Crystal  Space group  Case  Method  Remark  Result
nitrided SiO2 on Si(001)  -  model's 6 Si atoms bonded to three Si and one O in the Si in a stack  PBEsol on HSE06 geometries  atoms' shifts narrowly missed their lab check; one small model of the interface; the frozen core made Si's shifts 12% too large in test molecules  mean initial-state Si 2p binding-energy shift (relative to the mean line inside the Si) 0.50 eV; lowest initial-state Si 2p binding-energy shift (relative to the mean line inside the Si) 0.29 eV; highest initial-state Si 2p binding-energy shift (relative to the mean line inside the Si) 0.73 eV
GaN (gallium nitride)  P6_3mc  periodically ordered alloy containing 1 In_Ga per 4 Ga lattice sites, wurtzite structure, neutral Ga3InN4 cell of symmetry P3m1, In fills whole (0001) planes, in tension along [0001], other stresses relaxed  DFT (r2SCAN)  -  shortest In-N distance (among the unstrained crystal's neighbours, at the highest stress) 2.12 Å; longest In-N distance (among the unstrained crystal's neighbours, at the highest stress) 2.56 Å; shortest Ga-N distance (among the unstrained crystal's neighbours, at the highest stress) 1.98 Å; longest Ga-N distance (among the unstrained crystal's neighbours, at the highest stress) 2.21 Å
gaseous Ir(acac)(CO)  -  name: (acetylacetonato)(carbonyl)iridium  binary-encounter-Bethe (BEB) theory on Hartree-Fock orbitals with an ωB97M-V threshold  not checked against measurements; Hartree-Fock's electronic state may differ from DFT's  total electron-impact ionization cross section at 8 eV 0.0947 Å²; total electron-impact ionization cross section at 10 eV 0.647 Å²; total electron-impact ionization cross section at 12 eV 1.75 Å²; total electron-impact ionization cross section at 15 eV 3.54 Å²; total electron-impact ionization cross section at 20 eV 7.61 Å²; total electron-impact ionization cross section at 30 eV 14.4 Å²
4H-silicon carbide  -  O_{C}-P_{C}, in its lowest form at each charge  DD-r²SCAN  not checked against measurements  lowest principal value of the elastic dipole (positive if it expands the crystal) (charge +1, Fermi level at the valence band top) 6.2 eV; middle principal value of the elastic dipole (positive if it expands the crystal) (charge +1, Fermi level at the valence band top) 17.1 eV; highest principal value of the elastic dipole (positive if it expands the crystal) (charge +1, Fermi level at the valence band top) 34.6 eV
Mg_Mo defect in a free-standing 2H-MoS2 monolayer  -  -  r²SCAN+rVV10 with spin–orbit coupling  such values missed their lab check  transition level above valence band (+1/0) -0.05 eV; transition level below conduction band (+1/0) 1.78 eV; transition level relative to the vacuum level (+1/0) -6.18 eV; transition level above valence band (0/-1) 0.90 eV; transition level below conduction band (0/-1) 0.83 eV; transition level relative to the vacuum level (0/-1) -5.23 eV
In(NMe2)3 adsorbed on hydroxylated β-Ga2O3(010), with 5.8 terminal OH and 5.8 bridging OH per nm²  -  coverage 0.73 per nm², intact  r²SCAN+rVV10  at best metastable, as a reacted form is lower in r2SCAN+rVV10; a bond of the surface opens  net Bader charge on the adsorbate 0.24 e; vacuum level shift on adsorption -0.35 eV
ZnTe (zinc telluride)  F-43m  60° perfect dislocation, Burgers vector 1/2⟨110⟩, line along ⟨110⟩, glide plane (111), lowest core structure found, dipole array with cores 20 Å apart  DFT (r2SCAN)  not checked against measurements  smallest bond angle (at the Te core) 77 degrees; largest bond angle (at the Te core) 145 degrees; lowest change in an atom's Voronoi volume from the bulk (at the Te core) -8.1 %; highest change in an atom's Voronoi volume from the bulk (at the Te core) 22.5 %
amorphous SiO2 with 4.1 OH/nm²  -  MoO2Cl2 adsorbed on a full inhibitor layer of acetic acid (bound by AcOH + OH* → C2H3O2* + H2O; 3.4 per nm²), less one molecule per cell,, 1.45 nm² cell  transition-state theory on HSE06-D3(BJ)//r²SCAN+rVV10  not checked against measurements; one patch of a glass that a learned potential made; the slab has a lower form; with estimated vibrations  Arrhenius activation energy of molecular desorption (400 °C) 0.86 eV; log10 of the rate constant of molecular desorption in s⁻¹ (250 °C) 9.3; log10 of the rate constant of molecular desorption in s⁻¹ (400 °C) 11.2; log10 of the rate constant of molecular desorption in s⁻¹ (550 °C) 12.3
second intermediate in the aqueous cleavage of the Si-N bond of Si(NH2)2F-NHSiH3 (a cluster model of silicon nitride) by NH2OH (by its O)  -  3 further explicit waters, etchant at 1 mol/L, associative path; at this point: adduct  ωB97M-V/SMD//B3LYP-D4  -  Si-N Wiberg bond order (bond to the leaving group) 0.69; intrinsic atomic orbital charge on the central Si 1.79 e; intrinsic atomic orbital charge on the leaving N -1.17 e; Si-O Wiberg bond order (new bond) 0.52
S vacancy near the interface of amorphous HfO2 on monolayer WS2  -  1.5 Å into the monolayer WS2 from interface 1, at a site bonded to 3 W  HISS  one site in one model; the same calculation in HSE06 missed its lab check  transition level above valence band of monolayer WS2 (0/-1) 1.48 eV
ZrO2  Pca21  Na on Zr's site  G0W0@r²SCAN + r²SCAN relaxation energies  the host's gap may be too narrow; the carriers probably lie mostly on the host's atoms; a doubtful quasiparticle; not converged with the cell's size; not checked against measurements  transition level above valence band (0/-1) 0.60 eV
wurtzite AlN with 12.5% Mg and 12.5% Sn on the cation sublattice  -  stress-free, one quasi-random Al36Mg6Sn6N48 cell  hybrid DFT (HSE06)  not checked against measurements  lattice constant a 3.185 Å; lattice constant c 5.081 Å